## theta-Al2O3, point defect Mg_Al, charge +1, spin 1, on the Al site with 6 O at a mean 1.93 Å, about Cs symmetry, nucleus: O with 2 Al at 1.73 Å and 1 Mg at 1.94 Å, 2.82 Å from the atom with the most spin
r²SCAN on HSE06 geometries results
remark: in a test radical the isotropic part was over 25% off the all-electron value
isotropic part of the ¹⁷O hyperfine tensor: -5.94 MHz
A_dip(¹⁷O) (A∥ = A_iso + 2A_dip): -5.37 MHz